Calculated properties

[ωB97M-V/C-PCM//B3LYP-D4 with no outer waters and a literature proton hydration energy] proton dissociation step [Mn(C2H3N3)(H2O)5]^2+ <=> [Mn(C2H2N3)(H2O)5]^+ + H^+ in water, ligand, in any protonation state: 1,2,4-triazole (remark: the same calculation in ωB97M-V/SMD missed its lab check): pKa at 25 °C = 4.6
[ωB97M-V/SMD//B3LYP-D4 with 12 explicit outer waters] the aqueous equilibrium [Sc(HO2)(H2O)5]²⁺ ⇌ [Sc(HO2)(OH)(H2O)4]⁺ + H⁺, ligand, in any protonation state: peroxide (remark: this method missed its lab check; the method's mean absolute error on like measurements is 1.6 log units): pKa at 25 °C = 2.2, standard Gibbs energy of reaction at 25 °C = 12.3 kJ/mol
[PBE0-D3(BJ)/SMD//B3LYP-D4 with 12 explicit outer waters] reaction [BiCl(H2O)7]²⁺ ⇌ [BiCl(OH)(H2O)4]⁺ + 2 H2O + H⁺ in aqueous solution (remark: the same calculation in ωB97M-V/SMD missed its lab check; the method's mean absolute error on like measurements is 2.2 log units): pKa at 25 °C = -0.6
[ωB97M-V/SMD//B3LYP-D4 with 12 explicit outer waters] ionization of the monoanion [NbOCl(OH)3(H2O)]⁻ to the dianion [NbOCl(OH)4]²⁻ and H⁺ in aqueous media (remark: this method missed its lab check; the method's mean absolute error on like measurements is 1.6 log units; a species often fell apart among outer waters): pKa at 25 °C = 8.6, standard Gibbs energy of reaction at 25 °C = 48.8 kJ/mol
[LC-ωPBE-D3(BJ)/SMD//B3LYP-D4 with no outer waters and a literature proton hydration energy] the aqueous equilibrium [Ru(C3H3O4)(H2O)4]²⁺ ⇌ [Ru(C3H2O4)(H2O)4]⁺ + H⁺, ligand, in any protonation state: malonate (remark: the same calculation in ωB97M-V/SMD missed its lab check; the method's mean absolute error on like measurements is 4.1 log units): pKa at 25 °C = -3.0
[ωB97M-V/SMD//B3LYP-D4 with no outer waters and a literature proton hydration energy] reaction [MgCl(H2O)5]⁺(aq) ⇌ [MgCl(OH)(H2O)4](aq) + H⁺(aq) (remark: this method missed its lab check; the method's mean absolute error on like measurements is 4.1 log units): pKa at 25 °C = 12.2, standard Gibbs energy of reaction at 25 °C = 69.7 kJ/mol
[r²SCAN-D4/SMD//B3LYP-D4 with no outer waters and a literature proton hydration energy] acid ionization C6H10N3O2⁺(aq) ⇌ H⁺(aq) + C6H9N3O2(aq), ligand, in any protonation state: L-histidinate (remark: the same calculation in ωB97M-V/SMD missed its lab check; the method's mean absolute error on like measurements is 3.4 log units): pKa at 25 °C = 5.7
[ωB97M-V/SMD//B3LYP-D4 with 12 explicit outer waters plus a DLPNO-CCSD(T) correction found without them] loss of H⁺ from C7H5NO4 to give C7H4NO4⁻ in water, ligand, in any protonation state: dipicolinate (remark: the method's mean absolute error on like measurements is 1.0 log units): pKa at 25 °C = 1.3
[ωB97M-V/C-PCM//B3LYP-D4 with no outer waters and a literature proton hydration energy] acid dissociation equilibrium [Ga(NH3)3(H2O)3]³⁺ ⇌ [Ga(NH3)3(OH)(H2O)2]²⁺ + H⁺ in water (remark: the same calculation in ωB97M-V/SMD missed its lab check): pKa at 25 °C = -7.1
[LC-ωPBE-D3(BJ)/SMD//B3LYP-D4 with no outer waters and a literature proton hydration energy] the aqueous equilibrium [MoO2Cl(OH)(H2O)2] ⇌ [MoO3Cl]⁻ + 2 H2O + H⁺ (remark: the same calculation in ωB97M-V/SMD missed its lab check; the method's mean absolute error on like measurements is 4.1 log units): pKa at 25 °C = -2.6
[ωB97M-V/SMD//B3LYP-D4 with 12 explicit outer waters plus a DLPNO-CCSD(T) correction found without them] proton dissociation step [Al(H3SiO4)(H2O)5]^2+ <=> [Al(H3SiO4)(OH)(H2O)4]^+ + H^+ in water, ligand, in any protonation state: silicate (remark: the same calculation in ωB97M-V/SMD missed its lab check; the method's mean absolute error on like measurements is 1.9 log units): pKa at 25 °C = 5.2
[PBE0-D3(BJ)/SMD//B3LYP-D4 with 12 explicit outer waters] proton dissociation step [Mn(C3H4N2)(H2O)5]^2+ <=> [Mn(C3H4N2)(OH)(H2O)4]^+ + H^+ in water, ligand, in any protonation state: imidazole (remark: the same calculation in ωB97M-V/SMD missed its lab check; the method's mean absolute error on like measurements is 2.2 log units): pKa at 25 °C = 6.1